DFT results

Within r2SCAN+rVV10, a gain peak (mostly the O-H stretch of weakly hydrogen-bonded OH bonded to Si) in the infrared difference spectrum (after less before, reacting groups only, field normal to the surface, 20 cm-1 line width) of the step O-H* + SiH2I2 → O-SiH2I* + HI on alpha-cristobalite SiO₂ (101) surface carrying 4.9 × 10¹⁴ single silanols/cm² (1.6 nm² cell) (remark: not checked against measurements; the product may have lower forms) is found to have a ΔIIR gained per cell (equal-height single line) of 110 km/mol.